{"formula": "Al-terminated CsCl-type NiAl(100) with 6.9 N atoms per nm², deposited at random and annealed", "case": "configurational average (2 samples), supercell area A = 131 Å²", "xc": "LAK + Boltzmann transport", "remark": "the same calculation in r2SCAN missed its lab check on pure metals", "fraction of drift momentum lost in surface scattering, 1 - p (0 if specular)": 0.800, "resistivity size-effect coefficient per surface, Δρ × t, thick-film limit [μΩ cm nm]": 9.03}
{"formula": "Mo(110)–Ir(111) contact (bcc Mo, fcc Ir)", "case": "layers listed bottom to top, 11:12 commensurate supercell, up to 1.8% strain, close-packed directions misaligned by 13° between successive crystals", "xc": "RPBE", "remark": "the same calculation in r2SCAN missed its lab check; an idealized interface", "work of adhesion between lower Mo and upper Ir [J/m²]": 4.39}
{"formula": "BH3 adsorbed on Si(100)-(2×1), with one Cl on each dimer atom", "case": "coverage 0.85 per nm², intact", "xc": "rev-vdW-DF2//r²SCAN+rVV10", "remark": "not checked against measurements; at best metastable, as a reacted form is lower in r2SCAN+rVV10", "energy of adsorption from half an isolated B2H6 molecule [eV]": 0.71}
{"formula": "a-In-Ga-O (cation ratio In:Ga = 3:1)", "case": "In atom (neighbours O at 2.10, 2.11, 2.17, 2.19 and 2.44 Å; nearest metal In at 3.23 Å; 3.72 Å from the defect) at an O vacancy (charge +1; the missing O was bonded to 4 In; nearest metals In at 2.0 Å, In at 2.2 Å, In at 2.3 Å, In at 3.0 Å and Ga at 3.2 Å)", "xc": "HSE06 on r²SCAN geometries", "remark": "a learned potential made the glass; it may ionize in a larger cell; this form is never the stable one in HSE06", "site-projected s spin magnetisation (PAW sphere) [electrons]": 0.006, "p contribution to the atom's net spin in its projector augmented-wave (PAW) sphere [electrons]": 0.001, "atomic d spin population ρd within the PAW radius [electrons]": 0.001}
{"formula": "In-Ga-Zn oxide (amorphous, 5:1:6 metal atomic ratio)", "case": "Zn atom (bonded to 5 O; 3.71 Å from the defect) at an O vacancy holding one H (charge -1; as H on metal; the missing O was bonded to 1 In, 1 Ga and 1 Zn; nearest metals In at 1.7 Å, In at 2.0 Å, In at 2.3 Å, Zn at 2.3 Å and Zn at 3.7 Å)", "xc": "r²SCAN", "remark": "not checked against measurements; a learned potential made the glass; the structure isn't a minimum in HSE06; metals trap two of the electrons, and in HSE06 such forms are almost never as stable as charge +1; without the cell's charged background, about 0.2 eV higher per unit of positive charge; with the core hole its sign may differ", "initial-state Zn 1s core-level shift (CLS) from the mean Zn binding energy in the defect-free film [eV]": 0.00, "change in the atom's initial-state Zn 1s binding energy on introducing the defect [eV]": 0.06}
{"formula": "cobalt disilicide(331) surface", "case": "fluorite structure, unreconstructed, vicinal to (111), terraces terminated by a complete Si-Co-Si trilayer, third most stable edge termination in PBEsol at mid-range chemical potentials, lowest-coordinated atom 4-fold Co, Si deficit of 1 per period relative to bulk plus terraces", "xc": "LDA on rescaled PBEsol geometries", "remark": "not checked against measurements", "workfunction [eV]": 4.9}
{"formula": "(10-10) surface of AlN with one NH2 group bonded to each outermost aluminum and one hydrogen atom to each outermost nitrogen", "case": "band of the bend of NH bonded to Al and Si (mixed with the Al-N stretch of NH bonded to Al and Si; symmetric Si-C stretch of CH3 bonded to Si; the lower in wavenumber of 2 such; one mode per cell) at the reacting site after the step N-H* + SiMe3(NMe2) → N-SiMe3* + HNMe2, supercell cross-section 0.9 nm²", "xc": "PBEsol", "remark": "not checked against measurements; the product may have lower forms; less sure, as it couples to atoms that were held; rough, from few k-points", "in-plane IR intensity per cell (x + y) [km/mol]": 84}
{"formula": "CHNH2* dissociation to CHNH* + H* on the TiN(100) surface exposing both N and Ti", "xc": "harmonic transition-state theory on optB88-vdW//rev-vdW-DF2", "remark": "the same calculation in rev-vdW-DF2 missed its lab check on barriers; the barrier may be too low, as DFT didn't follow the whole path", "decadic logarithm of the forward rate coefficient in s⁻¹ at 200 °C": 5.4, "decadic logarithm of the forward rate coefficient in s⁻¹ at 300 °C": 7.0, "decadic logarithm of the forward rate coefficient in s⁻¹ at 400 °C": 8.1, "log10 of the site-normalized backward rate constant in s⁻¹ at unit coverages, 300 °C": 5.2}
{"formula": "PbF2(111) in the β phase", "case": "reaction Pb* + F* + CH4(g) → Pb(CH3)* + HF(g) at a top Pb atom (originally bonded to 7 F), 1.35 nm^2 surface supercell", "xc": "r²SCAN+rVV10", "remark": "not checked against measurements", "reaction energy of the ligand's uptake [eV]": 2.30}
{"formula": "intermediate formed during In–P scission of the InP model cluster In(OH)2(H2O)-PH2 by aqueous HBr", "case": "3 further explicit waters, etchant at 1 mol/L, its parts already together, a path on which the metal first binds the new group; at this point: with the bond whole and a new group other than water on the metal", "xc": "ωB97M-V/SMD//B3LYP-D4", "Wiberg index of the scissile In–P bond to the leaving group": 0.93, "IAO net charge q(In) of the central atom [e]": 1.17, "charge of the departing P atom in the intrinsic atomic orbital basis [e]": -0.24, "WBI(In–Br, new bond)": 0.76}
{"formula": "Cu adatom on free-standing monolayer h-BN", "xc": "r²SCAN+rVV10", "remark": "not checked against measurements", "binding energy of the free neutral atom to the sheet (positive if bound) [eV]": 0.59}
{"formula": "coincidence interface of Mo(110) with Ti(0001)", "case": "domain matching at 15:14 surface unit cells, 0.4° twist, Ti carrying strains of 1.4% and -0.6%", "xc": "r²SCAN", "remark": "not checked against measurements; an idealized interface; the partner has distorted", "work of separation for cohesive failure in the Mo, leaving its interfacial layer bonded to the other side [J/m²]": 5.77}
{"formula": "a-Al2O3 slab with 7.2 surface OH per nm²", "case": "reaction [C4H10N]* + MoO2Cl2 → Cl* + [C4H10N]MoO2Cl* at a full inhibitor layer of butylamine (bound by BuNH2 + OH* → C4H10N* + H2O; 3.6 per nm²), less one molecule per cell,, simulation cell cross-section 1.11 nm²", "xc": "ωB97M-V//r²SCAN+rVV10", "remark": "not checked against measurements; an unconfirmed saddle; one patch of a glass that a learned potential made; other bonds change too; the slab has a lower form", "saddle-point energy relative to the isolated reactants [eV]": 0.02, "activation barrier relative to the adsorbed state [eV]": 1.33}
{"formula": "Σ5 (310)[001] symmetric tilt GB in CsCl-type RuAl with Mn on Al sites", "case": "solute concentration per unit boundary area: 1.18 nm⁻²", "xc": "PBEsol", "remark": "not checked against measurements; the functionals disagree on the sign", "E_seg at the most stable site vs. the same site type in bulk RuAl (negative if bound) [eV]": 0.06}
{"formula": "*SiF3N(CH3)2 → *N(CH3)2 + *SiF3 on the Si-terminated (112) facet of tetragonal-phase MoSi2", "xc": "harmonic transition-state theory on r²SCAN+rVV10//rev-vdW-DF2", "remark": "the same calculation in rev-vdW-DF2 missed its lab check on barriers", "decadic logarithm of the forward rate coefficient in s⁻¹ at 200 °C": 4.5, "decadic logarithm of the forward rate coefficient in s⁻¹ at 300 °C": 5.8, "decadic logarithm of the forward rate coefficient in s⁻¹ at 400 °C": 6.7, "log10 of the site-normalized backward rate constant in s⁻¹ at unit coverages, 300 °C": -0.5, "log10 of the probability of reaction per surface impingement from the gas at 300 °C": -4.3}
{"formula": "bare Mo(110)", "case": "one impact of a neutral 5 eV H atom, incident along the normal, on a line that passes 0.87 Å from Mo at the top and 0.84 Å from Mo 2.1 Å below the top, slab at 0 K, at the moment of the greatest force on the projectile", "xc": "r²SCAN molecular dynamics", "remark": "the total energy wasn't well conserved; one trajectory, not a mean; leaves out the loss to the electrons, which may be larger", "kinetic energy E_kin of the bombarding particle [eV]": 3.88}
{"formula": "the aqueous cleavage of the Si-O bond of Si(OSiH3)2F-OSiH3 (a cluster model of SiO2) by HO2⁻ (keeping its O-O bond)", "case": "3 further explicit waters, etchant at 1 mol/L, associative path", "xc": "ωB97M-V/SMD//B3LYP-D4", "remark": "this method missed its lab check; the change with temperature is unreliable", "Gibbs free energy barrier at 80 °C (largest rise from the reactants or any preceding minimum, including off-path minima) [kJ mol⁻¹]": 70.1, "log10 of the Eyring rate constant per bond (s⁻¹) at 80 °C and 1 M etchant": 2.5}
{"formula": "reaction Sc(Me-amd)Cp2* + H* → Sc(Me-amd)(Cp)* + CpH* on Al/Sc-terminated Al3Sc(111)", "case": "Me-amd: N,N'-dimethylacetamidinate", "xc": "r²SCAN+rVV10//rev-vdW-DF2", "remark": "this method puts whole depositions too far uphill", "energy change of the surface reaction, each species adsorbed on its own [eV]": -0.25}
{"formula": "SiMe3F adsorbed on bare anatase TiO2(101)", "case": "coverage 0.86 per nm², reacted: split into SiC3H9 (on O) and F (on Ti), 1 Si-F bond opened", "xc": "HSE06-D3//r²SCAN+rVV10", "remark": "not checked against measurements; other products may be lower", "reactive adsorption energy E_ads vs. gas-phase adsorbate (more negative = stronger binding) [eV]": -1.32}
{"formula": "a free-standing (010) film of 6 cation layers cut from monoclinic (P21/c) Hf0.5Zr0.5O2", "case": "Hf and Zr in alternate planes, with 2 HCl taken up on each face per 27 Å² cell", "xc": "r²SCAN+rVV10", "remark": "not checked against measurements", "out-of-plane distance between metal-ion layers 1 and 2, numbered from each free surface and averaged over the two [Å]": 2.598, "out-of-plane distance between metal-ion layers 2 and 3, numbered from each free surface and averaged over the two [Å]": 2.613, "out-of-plane distance between metal-ion layers 3 and 4, numbered from each free surface and averaged over the two [Å]": 2.603}
{"formula": "gaseous Zr(OEt)⁻", "case": "triplet, anion of: ethoxozirconium", "xc": "ωB97X-D3(BJ)", "R_Zr–O [Å]": 1.961}
{"formula": "TiI2 adsorbed on Si/Ti-terminated Ti5Si3(0001)", "xc": "RPBE//rev-vdW-DF2", "remark": "the same calculation in rev-vdW-DF2 missed its lab check; its magnetic state may differ from rev-vdW-DF2's; some starts fell apart, so it may be short-lived", "ΔEf (vs. Ti(s), HI(g), H2(g)) [eV]": -4.13}
{"formula": "reactant complex of the gas-phase reaction CH3C(O)OH + SiH(OSiH3)3 → H2 + Si(OSiH3)3(OC(O)(CH3))", "case": "singlet; second reactant: a molecular model of a hydride; surface modeled: silica", "xc": "ωB97M-V//ωB97X-D3(BJ)", "remark": "not checked against measurements", "ΔH(298 K) relative to separated reactants [kJ mol⁻¹]": -32.3}
{"formula": "gas-phase DEA reaction WOI + e⁻ → WO + I⁻", "xc": "CCSD(T)//ωB97X-D3(BJ)", "remark": "not checked against measurements; some of this molecule's thresholds have a large triples correction; a ground state's spin is unsure", "reaction threshold energy from thermochemistry at 0 K [eV]": 0.02}
{"formula": "amorphous In-Ga-Zn oxide (In:Ga:Zn = 4:1:1)", "case": "O atom (bonded to 3 In and 1 Ga; 2.89 Å from the defect) at interstitial H (charge -1; as a hydroxyl; nearest metals In at 2.4 Å, Zn at 2.5 Å, In at 2.5 Å, In at 2.8 Å and In at 2.9 Å)", "xc": "r²SCAN", "remark": "not checked against measurements; a learned potential made the glass; metals trap two of the electrons, and in HSE06 such forms are almost never as stable as charge +1; includes a lasting rearrangement of the glass; without the cell's charged background, about 0.2 eV higher per unit of positive charge; with the core hole its sign may differ", "initial-state O 1s core-level shift (CLS) from the mean O binding energy in the defect-free film [eV]": -0.05, "change in the atom's initial-state O 1s binding energy on introducing the defect [eV]": 0.09}
{"formula": "rock-salt yttrium(III) phosphide", "case": "r2SCAN lattice parameters and atomic positions", "xc": "LAK", "remark": "its Fermi surface is small, so slight doping could change this greatly", "ρ₀ × λ, isotropic constant electron mean free path [×10⁻¹⁶ Ω m²]": 196}
{"formula": "intermetallic LiSn", "sg": "P2/m, #10", "case": "r²SCAN geometry, b < a < c setting", "xc": "r²SCAN + SOC + Boltzmann transport with a constant mean free path", "remark": "the same calculation in r2SCAN missed its lab check; so anisotropic that a polycrystal's value can lie far from the mean", "effective carrier density derived from the magnitude of the averaged Hall coefficient at 295 K [×10²² cm⁻³]": 7.06, "μ_Hall/ℓ (T = 295 K, MFP ℓ in nm) [cm² V⁻¹ s⁻¹]": 0.628}
{"formula": "amorphous-phase InGaZnO4", "case": "O atom (bonded to 1 Ga and 2 Zn; 2.82 Å from the defect) at an O vacancy holding one H (charge +1; as H on metal; the missing O was bonded to 3 In and 1 Zn; nearest metals Zn at 1.9 Å, In at 2.0 Å, In at 2.4 Å, In at 2.4 Å and Ga at 3.5 Å)", "xc": "LAK on r²SCAN geometries", "remark": "such values missed their lab check; a learned potential made the glass", "C_Q(¹⁷O) [MHz]": 5.20}
{"formula": "second transition state in the aqueous cleavage of the Si-Si bond of SiHF-Si on an edge of a ten-atom cage cut from silicon and capped with H, as on a (100) face (a cluster model of silicon) by HF", "case": "3 further explicit waters, etchant at 1 mol/L, associative path; at this point: Si-Si breaks", "xc": "B3LYP-D4/C-PCM", "d(Si–Si) for the bond to the leaving group [Å]": 2.942, "magnitude of the unstable-mode frequency [cm-1]": 40}
{"formula": "initially bare Al(110), after adsorbing 4.4 S per nm²", "case": "0.90 nm² cell", "xc": "r²SCAN+rVV10", "remark": "a rebuilt layer, which a real surface needn't reach; from a provisional projection", "initial-state average ICOHP of the back bonds to Al left unbroken, for surface Al that gains 1 added S neighbours [eV]": -1.96, "mean ICOHP per intact Al–Al back bond in the modified surface, surface Al carrying 1 added S [eV]": -1.76}
{"formula": "CH3C(O)O_ads on iridium (211)", "xc": "optB88-vdW//rev-vdW-DF2", "remark": "the same calculation in rev-vdW-DF2 missed its lab check", "formation energy relative to CH4(g), H2O(g) and H2(g) [eV]": 0.59}
{"formula": "Si0.5Ge0.5(100)-(2×1) with one F per dimer atom", "case": "etch step F2(g) → F (on its neighbour Si and a further Si) + F (on its neighbour Si), with the surface's Si-Si parted (the first reaction of F2 near the Ge-Si dimer bond of (*Si)2(*SiF)GeF), 1.22 nm² cell, Ge site starting with one 1.74 Å bond to F and 2.40, 2.41 and 2.46 Å bonds to Si", "xc": "rev-vdW-DF2//r²SCAN+rVV10", "remark": "r2SCAN+rVV10 missed its lab check on barriers; another bond may react more easily; one random arrangement of the alloy; the saddle may be that of another motion", "Ea from the adsorbed state [eV]": 0.02, "ΔETS (relative to the separated reactants) [eV]": -0.09, "Ea,rev [eV]": 5.91, "highest overall barrier between any state and a later state on the energy profile [eV]": 0.02}